Simulation summary

With r2SCAN meta-GGA, we obtain for RaN₂ (C2/c, monoclinic) (+0.75% biaxial strain in the (010) plane) a longest Ra bond length in the first coordination shell of 3.121 Å and an ε⊥ (normal to the (010) plane) of -0.680 %.
With r2SCAN meta-GGA, we obtain for Ti₅WMn₄ (P4/mmm, tetragonal) (at 4 GPa) a density of states within about 0.2 eV of the Fermi energy of 1.073 states/eV per atom, a Hill shear modulus of 53.89 GPa, a Young's modulus (Voigt–Reuss–Hill average) of 149.0 GPa, an elastic modulus C11 of 339.3 GPa, an elastic modulus C12 of 151.6 GPa and an elastic modulus C13 of 154.2 GPa.
Calculations on ordered WS₁.₇₅Te₀.₂₅ (P3m1, trigonal) with r2SCAN+D3(BJ) yield an incompressibility of 60 GPa.
Calculations on C₁₈H₈N₄O₂ (C2/m, monoclinic) (-1% uniaxial strain along [100]) with HSE06+D3(BJ) yield a calculated minimum vertical band gap of 2.799 eV.
Calculations on C₄H₉Cl₂F₃O₃PTeSb (P2₁/c, monoclinic) with r2SCAN+D3(BJ) yield a heat of formation of -0.72 eV per atom.
Calculations on ZrPdGe (P6₃mc, hexagonal) with HISS+SOC yield a calculated Eg of 0.00 eV.
With HSE06 hybrid DFT, we obtain for Sr₂Ni₃ZnGe₄ (P4̄m2, tetragonal) a heat of formation of -0.44 eV per atom.
Calculations on SnSbAs2 (R3m) with HISS yield a calculated Eg of 0.00 eV.
With HSE06 hybrid DFT, we obtain for PbCdSTe (R3m, rhombohedral) (at 0.5 GPa) a calculated minimum vertical band gap of 1.194 eV.
With MACE-MPA-0 (machine-learned potential), we obtain for CoAl₂Si₂ (C2/m, monoclinic) (remark: without LO-TO splitting) a highest optical phonon frequency at Γ of 351 1/cm.
Calculations on Ru₃Co₂Rh₃ (Pmm2, orthorhombic) (at 7.5 GPa) with DFT (PBEsol) yield a cell parameter a of 2.637 Å, a unit cell dimension b of 4.149 Å, a c-axis lattice parameter of 9.059 Å, a mass per unit volume of 12.22 g/cm³, an average nearest-neighbor distance of 2.558 Å and a shortest center-to-vertex distance in the Ru coordination polyhedron of 2.536 Å.
Calculations on Nb₄Mo₃Ni₂ (P3̄m1, trigonal) with DFT (PBEsol) (remark: without LO-TO splitting) yield a highest optical phonon frequency at Γ of 229 1/cm.
Calculations on ordered Cs₀.₅Li₀.₅O (C2/c, monoclinic) with DFT (PBEsol) yield a heat of formation of -1.24 eV per atom.
Calculations on Ga₆AsP₅ (C222, orthorhombic) (+1.6% uniaxial strain along [010], other dimensions held) with DFT-LDA yield a calculated minimum vertical band gap of 1.268 eV.
Calculations on VGe₂ (Pnma, orthorhombic) with HSE06 hybrid DFT yield a density of states within about 0.4 eV of the Fermi energy of 0.490 states/eV per atom.
Calculations on Ge3STe2 (Cm) with DFT (PBEsol) yield an electron effective mass of 0.18 m0.